monoclinic HfO2, calcium incorporated on the hafnium sublattice adjacent to a missing oxygen atom, on the O site with 3 Hf neighbours at a mean 2.08 Å, net spin 0 μB at charge +2 and 1 μB at charge +1, in a metastable form at charge +2 | DD-r²SCAN (remark: may be a broken-symmetry spin state; one charge is never the lowest (negative U); from an extrapolated curve; such values missed their lab check) | relaxation energy in charge state +2, from the equilibrium geometry of charge state +1: 1.24 eV | Huang–Rhys factor in charge state +2, starting from the geometry of charge state +1: 40
rutile TiO2 (P42/mnm), Mn on Ti's site, net spin 4 μB at charge +1 and 3 μB at charge 0 | DD-r²SCAN (remark: the same atoms are lower as another defect; depends on the cell's size; from an extrapolated curve; such values missed their lab check) | relaxation energy in charge state +1, from the equilibrium geometry of charge state 0: 0.98 eV | Huang–Rhys factor in charge state +1, starting from the geometry of charge state 0: 32
wurtzite GaN, hydrogen in an interstitial position adjacent to interstitial nitrogen, net spin 0 μB at charge +2 and 1 μB at charge +1 | hybrid DFT (HSE06) (remark: the pair isn't bound at some charges; such values missed their lab check) | relaxation energy in charge state +2, from the equilibrium geometry of charge state +1: 0.77 eV | Huang–Rhys factor in charge state +2, starting from the geometry of charge state +1: 23 | effective harmonic phonon energy of the q = +2 potential energy curve in the +2/+1 configuration coordinate diagram: 29 meV | relaxation energy in charge state +1, from the equilibrium geometry of charge state +2: 1.08 eV | Huang–Rhys factor in charge state +1, starting from the geometry of charge state +2: 26 | effective harmonic phonon energy of the q = +1 potential energy curve in the +2/+1 configuration coordinate diagram: 39 meV
quartz (O2Si) (P3221, no. 154), carbon incorporated on the silicon sublattice adjacent to hydrogen in an interstitial position, net spin 1 μB at charge 0 and 0 μB at charge -1, in a metastable form at charge -1 | DFT (r2SCAN) (remark: it has rearranged away from the named sites; one charge is never the lowest (negative U); such values missed their lab check) | relaxation energy in charge state 0, from the equilibrium geometry of charge state -1: 2.07 eV | Huang–Rhys factor in charge state 0, starting from the geometry of charge state -1: 37 | effective harmonic phonon energy of the q = 0 potential energy curve in the 0/-1 configuration coordinate diagram: 50 meV | relaxation energy in charge state -1, from the equilibrium geometry of charge state 0: 1.89 eV | Huang–Rhys factor in charge state -1, starting from the geometry of charge state 0: 31 | effective harmonic phonon energy of the q = -1 potential energy curve in the 0/-1 configuration coordinate diagram: 55 meV
β-Ga2O3 (C2/m, no. 12), carbon incorporated on the oxygen sublattice adjacent to a missing oxygen atom, on the O site with 3 Ga neighbours at a mean 1.91 Å and the O site with 4 Ga neighbours at a mean 2.01 Å, net spin 1 μB at charge +1 and 0 μB at charge 0, in a metastable form at charge +1 | DD-r²SCAN (remark: one charge is never the lowest (negative U); such values missed their lab check) | relaxation energy in charge state +1, from the equilibrium geometry of charge state 0: 1.30 eV | Huang–Rhys factor in charge state +1, starting from the geometry of charge state 0: 37 | effective harmonic phonon energy of the q = +1 potential energy curve in the +1/0 configuration coordinate diagram: 30 meV | relaxation energy in charge state 0, from the equilibrium geometry of charge state +1: 1.46 eV | Huang–Rhys factor in charge state 0, starting from the geometry of charge state +1: 36 | effective harmonic phonon energy of the q = 0 potential energy curve in the +1/0 configuration coordinate diagram: 36 meV
alpha-Al2O3, tungsten incorporated on the aluminum sublattice, net spin 0 μB at charge +3 and 1 μB at charge +2 | hybrid DFT (HSE06) (remark: a lower state was found; such values missed their lab check) | relaxation energy in charge state +3, from the equilibrium geometry of charge state +2: 1.22 eV | Huang–Rhys factor in charge state +3, starting from the geometry of charge state +2: 15 | effective harmonic phonon energy of the q = +3 potential energy curve in the +3/+2 configuration coordinate diagram: 70 meV | relaxation energy in charge state +2, from the equilibrium geometry of charge state +3: 1.23 eV | Huang–Rhys factor in charge state +2, starting from the geometry of charge state +3: 16 | effective harmonic phonon energy of the q = +2 potential energy curve in the +3/+2 configuration coordinate diagram: 69 meV
MgO (Fm-3m, no. 225), cobalt incorporated on the magnesium sublattice, net spin 1 μB at charge +2 and 0 μB at charge +1 | DD-r²SCAN (remark: the spin is unsure; a lower electronic state was found; such values missed their lab check) | relaxation energy in charge state +2, from the equilibrium geometry of charge state +1: 0.91 eV | Huang–Rhys factor in charge state +2, starting from the geometry of charge state +1: 12 | effective harmonic phonon energy of the q = +2 potential energy curve in the +2/+1 configuration coordinate diagram: 67 meV | relaxation energy in charge state +1, from the equilibrium geometry of charge state +2: 0.98 eV | Huang–Rhys factor in charge state +1, starting from the geometry of charge state +2: 13 | effective harmonic phonon energy of the q = +1 potential energy curve in the +2/+1 configuration coordinate diagram: 70 meV
β-Si3N4 (P63/m), Al on Si's site next to a vacancy of N, on the N site with 3 Si neighbours at a mean 1.73 Å, net spin 1 μB at charge +1 and 0 μB at charge 0 | hybrid DFT (HSE06) (remark: one charge is never the lowest (negative U); from an extrapolated curve; such values missed their lab check) | relaxation energy in charge state +1, from the equilibrium geometry of charge state 0: 1.25 eV | Huang–Rhys factor in charge state +1, starting from the geometry of charge state 0: 34
wurtzite AlN (P63mc, no. 186), oxygen incorporated on the nitrogen sublattice adjacent to hydrogen in an interstitial position, net spin 0 μB at charge +2 and 1 μB at charge +1, in a metastable form at charge +2 | DD-r²SCAN (remark: one charge is never the lowest (negative U); the pair isn't bound at some charges; from an extrapolated curve; such values missed their lab check) | relaxation energy in charge state +1, from the equilibrium geometry of charge state +2: 2.93 eV
bixbyite In2O3, manganese incorporated on the indium sublattice, on the In site with 6 O neighbours at a mean 2.18 Å, net spin 3 μB at charge +1 and 4 μB at charge 0, in a metastable form at charge 0 | DD-r²SCAN (remark: such values missed their lab check) | relaxation energy in charge state +1, from the equilibrium geometry of charge state 0: 1.25 eV | Huang–Rhys factor in charge state +1, starting from the geometry of charge state 0: 28 | effective harmonic phonon energy of the q = +1 potential energy curve in the +1/0 configuration coordinate diagram: 42 meV | relaxation energy in charge state 0, from the equilibrium geometry of charge state +1: 1.39 eV | Huang–Rhys factor in charge state 0, starting from the geometry of charge state +1: 37 | effective harmonic phonon energy of the q = 0 potential energy curve in the +1/0 configuration coordinate diagram: 35 meV
wurtzite ZnO (P63mc), As on O's site, net spin 1 μB at charge +4 and 0 μB at charge +3 | DFT (r2SCAN) (remark: it has rearranged away from the named sites; one charge is never the lowest (negative U); the same atoms are lower as another defect; an unsure charge correction; one charge would lose its carrier to a band; from an extrapolated curve; such values missed their lab check) | relaxation energy in charge state +4, from the equilibrium geometry of charge state +3: 0.73 eV | Huang–Rhys factor in charge state +4, starting from the geometry of charge state +3: 31
diamond-cubic Ge (Fd-3m), As on Ge's site next to P on Ge's site, net spin 0 μB at charge +2 and 1 μB at charge +1 | HISS (remark: the pair isn't bound at some charges; from an extrapolated curve; such values missed their lab check) | relaxation energy in charge state +1, from the equilibrium geometry of charge state +2: 0.31 eV | Huang–Rhys factor in charge state +1, starting from the geometry of charge state +2: 20